Simulation summary

GGA-PBEsol run on intermetallic FeCoPt (P6_3/mmc), at 4.5 GPa finished: atomic volume = 12 Å^3/atom
HSE run on molybdenum zirconium tin selenide MoZrSnSe6 (P312) finished: theoretical smallest direct gap = 0.511 eV
r²SCAN run on intermetallic RhGa (P2_13), +2% biaxial strain in the (001) plane finished: total energy per atom referenced to zero strain = 9.083 meV atom⁻¹, ⟨σ∥⟩ (tension positive) = 5.227 GPa
HLE17 run on tin selenide Sn5Se7 (C2/m) (remark: doubtful: the average over energy may be far from the value at the Fermi level itself, and can even change the other way) finished: mean density of states in a window of roughly ±0.4 eV centred on EF = 0.288 states/eV per atom
r²SCAN run on intermetallic Ti4Ru2NiAl9 (P4mm), +2% uniaxial strain along [001] finished: mean density of states in a window of roughly ±0.4 eV centred on EF = 0.640 states/eV per atom, total energy per atom referenced to zero strain = 1.934 meV atom⁻¹, tension-positive uniaxial stress = 2.389 GPa
GGA-PBEsol run on intermetallic Au2PdIn (I4/mmm) finished: mean density of states in a window of roughly ±0.2 eV centred on EF = 0.356 states/eV per atom, ⟨vF⟩ = 9.894 10⁵ m/s, Hill shear modulus = 26.78 GPa, aggregate Young's modulus Y (VRH) = 75.87 GPa, C11 = 184.1 GPa, C12 = 165.0 GPa
GGA-PBEsol run on Sb2Te3 (I41md) finished: mean density of states in a window of roughly ±0.2 eV centred on EF = 0.208 states/eV per atom
TM run on palladium selenide PdSe2 (Pa-3), +2% uniaxial strain along [010], other dimensions held finished: total energy per atom referenced to zero strain = 2.420 meV atom⁻¹, tension-positive uniaxial stress = 2.044 GPa
SevenNet-0 (machine-learned potential) run on K2MnFCl4 (P4/mmm) finished: Hill shear modulus = 9.26 GPa, aggregate Young's modulus Y (VRH) = 23.84 GPa, C11 = 30.97 GPa, C12 = 6.26 GPa, C13 = 13.40 GPa, C33 = 46.38 GPa
HSE run on Cd4ZnSe3STe (C2), C2 order with 40% unlike pairs finished: theoretical Eg = 1.4 eV
r2SCAN+D3(BJ) run on CH4N2O (P4/nmm) finished: theoretical smallest direct gap = 5.399 eV
rVV10 run on molybdenum selenide MoSe3 (Cmcm) finished: ΔHf = 0.0 eV per atom
r2SCANh run on lanthanum scandium indium oxide La4Sc3InO12 (P-1), on the lattice of La4InGa3O12 finished: theoretical smallest direct gap = 5.977 eV
r²SCAN run on Ta7Ni (I4/mmm), at 4.5 GPa finished: atomic volume = 17 Å^3/atom
HSE run on RbKMgSnTe4 (P422) finished: ΔHf = -0.9 eV per atom
r²SCAN run on BeMg7S6Se2 (P3m1) finished: electron band mass = 0.28 m_0